Calculations on Fm-3m Ag(100) on R-3 Ba2BiSbO6(11-20) with r²SCAN+rVV10 yield a shortest distance across of 2.26 Å and an interface dipole of -0.09 eV.